DFT results

Within PBE+D3(BJ), Mo2SSe2Te (P3m1) ((0001) plane strained biaxially by +1.5%) is found to have a calculated smallest direct gap of 1.300 eV. Within HSE06@PBE, CdB2ZrO6 (R-3) ((0001) plane strained biaxially by -1%) is found to have a calculated smallest direct gap of 6.206 eV. Pb2HfSnO6 (P4mm) (at 10 GPa) was studied in PBE, where its calculated smallest direct gap equals 2.686 eV. Within GW (G0W0@PBE), Al4PAs3 (Pmm2) (+3% biaxial strain in the (001) plane) is found to have a calculated smallest direct gap of 1.702 eV.